{"compound": "Ga2O3 (amorphous)", "system": "O atom (bonded to 3 Ga at 1.88 to 1.90 Å), quenched, defect-free, sample ID 3", "method": "HSE06 on r2SCAN geometries", "remark": "such values missed their lab check; a learned potential made the glass", "quadrupole coupling C_Q of ¹⁷O [MHz]": 6.53}
{"compound": "isolated neutral Ag–I atom pair", "system": "classical trajectories on the repulsive branch of the lowest potential curve found, at the stated c.m. energy", "method": "scalar-relativistic MP2", "remark": "not checked against measurements; less sure, as one determinant describes the pair poorly", "momentum-transfer cross section (at 300 eV) [Å²]": 3.56}
{"compound": "YAG (YAG)", "system": "B on the O site", "method": "DD-RSH-CAM", "remark": "the carriers may be the host's own; a charge may not be stable; the host's gap may be too wide", "transition level above valence band (-2/-3) [eV]": 7.55, "transition level below conduction band (-2/-3) [eV]": 0.53}
{"compound": "epsilon-Au3In", "system": "with lattice parameters ordered a < b", "method": "r²SCAN", "remark": "not checked against measurements", "squared Drude plasma energy (along a) [eV²]": 82.1, "squared Drude plasma energy (along b) [eV²]": 67.3, "squared Drude plasma energy (along c) [eV²]": 59.3}
{"compound": "cubic cobalt monosilicide (CoSi)", "space_group": "P213", "system": "off-center H on the Co site", "method": "LAK + defect scattering theory", "remark": "not checked against measurements; only the initial slope, as a whole at.% may add far less; may not be converged with the cell's size", "residual resistivity in the dilute limit [μΩ cm per at.%]": 381}
{"compound": "vapor-phase conversion of MoCl4 and SiH(CH3)3 into MoHCl3 and SiCl(CH3)3 by exchange of ligands", "method": "transition-state theory with Eckart tunneling on PBE0-D3(BJ)//ωB97X-D3(BJ)", "remark": "not checked against measurements", "log10 of the rate constant in cm³ molecule⁻¹ s⁻¹ (100 °C, high-pressure limit)": -23.3, "log10 of the rate constant in cm³ molecule⁻¹ s⁻¹ (200 °C, high-pressure limit)": -21.6, "log10 of the rate constant in cm³ molecule⁻¹ s⁻¹ (300 °C, high-pressure limit)": -20.4, "log10 of the rate constant in cm³ molecule⁻¹ s⁻¹ (400 °C, high-pressure limit)": -19.5}
{"compound": "tetragonal CNTi2", "space_group": "I41/amd", "system": "Cu diffusion via vacancies, ordered compound, not a random alloy, X_Ti–V_Ti pair (X = migrating atom)", "method": "RPBE on r2SCAN geometries", "remark": "the same calculation in r2SCAN missed its lab check", "activation energy of diffusion at a fixed vacancy concentration [eV]": 3.20}
{"compound": "CH3F adsorbed on OH-terminated amorphous SiO2 (4.1 OH nm⁻²)", "system": "adsorbed as the whole molecule, 0.69 per square nanometre", "method": "ωB97M-V//r2SCAN+rVV10", "remark": "the same calculation in r2SCAN+rVV10 missed its lab check; one small patch, and a learned potential made the glass; the surface is metastable, as it has a lower form", "adsorption energy (negative if bound) [eV]": -0.52}
{"compound": "reactant complex of the gas-phase ligand exchange Rh(C2H4)2Cp + AlH3 → RhH(C2H4)2 + AlH2Cp", "system": "singlet spin state", "method": "ωB97X-D3(BJ)", "entropy at 298 K and 1 bar relative to the separated reactants [J/(mol K)]": -169.0, "Rh-Al distance (additional bond between the two reactants) [Å]": 2.74, "Rh-Al Mayer bond order (additional bond between the two reactants)": 0.32, "total Hirshfeld charge on the first reactant's atoms [e]": 0.39}
{"compound": "W-segregated Ru(0001)/TiN(001) coincidence interface", "system": "on the most loosely packed Ru site, 1.01 nm²/solute, 16:11 matched surface cells, rotated 4.3°, TiN strained by 3.1%/-0.2%", "method": "r²SCAN", "remark": "not checked against measurements; an idealized interface, with no sites tried inside the TiN", "segregation energy from a substitutional site in bulk Ru (negative if bound) [eV]": -0.31}
{"compound": "isolated neutral Y–Ta atom pair", "system": "spin-polarized (unrestricted), lowest state found", "method": "scalar-relativistic r2SCAN", "net number of unpaired spins (0.8 Å apart)": 0.00, "net number of unpaired spins (0.9 Å apart)": 2, "net number of unpaired spins (1 Å apart)": 2, "net number of unpaired spins (1.1 Å apart)": 2, "net number of unpaired spins (1.2 Å apart)": 2, "net number of unpaired spins (1.3 Å apart)": 2}
{"compound": "B-substituted wurtzite Al0.75Sc0.25N (8.33% cation-site substitution)", "system": "(0001) layer biaxially strained by +1%, one Al32Sc12B4N48 quasirandom cell, no configurational averaging", "method": "r2SCAN+rVV10", "remark": "not checked against measurements", "lattice constant a [Å]": 3.238, "lattice constant c [Å]": 4.905}
{"compound": "freestanding (111)-oriented cubic Fm-3m ZrO2 thin film with a thickness of 5 cation layers", "system": "adsorbate density 4 H2O/45 Å² on each face", "method": "r2SCAN on r2SCAN+rVV10 geometries", "remark": "not checked against measurements; the film left that phase as it relaxed, and what it became depends on the search; sensitive to the arrangement of H", "magnitude of the difference between its faces' vacuum levels [eV]": 0.00}
{"compound": "uncovered Ru(0001) compared with a SiOCH surrogate, methylated amorphous SiO2 carrying 2.8 Si-bound CH3 and 1.4 OH per nm²", "system": "initial uptake of bis(ethylcyclopentadienyl)ruthenium after the inhibitor iodoethane (100 Pa; a layer with a one-molecule gap in each cell wherever it stays), gas-phase precursor at a pressure of 10 Pa", "method": "transition-state theory on optB88-vdW//r2SCAN+rVV10 (no better than guessing on published processes)", "remark": "r2SCAN+rVV10 missed its lab check on sticking probabilities; first steps on ideal surfaces, not a film's selectivity; one patch of a glass that a learned potential made; the slab may have a lower form; this approach missed its lab check on selectivity; uptake on Ru(0001) may be too high; uptake on SiOCH may be too high", "log10 of the uptake rate on Ru(0001) over that on SiOCH (250 °C)": 14.7, "log10 of the uptake rate on Ru(0001) over that on SiOCH (350 °C)": 12.4}
{"compound": "Cp(ads) → cyclo[CCHCHCHCH](ads) + H(ads) on the Si-terminated (10-12) surface of NbSi2", "method": "optB88-vdW//rev-vdW-DF2", "remark": "the same calculation in rev-vdW-DF2 missed its lab check", "activation barrier from the adsorbed reactant [eV]": 0.99}
{"compound": "elementary step CH2CO* + * → CH2C* + O* on Cu(111)", "method": "r2SCAN+rVV10//rev-vdW-DF2", "remark": "not checked against measurements", "reaction energy (each species adsorbed separately) [eV]": 0.20}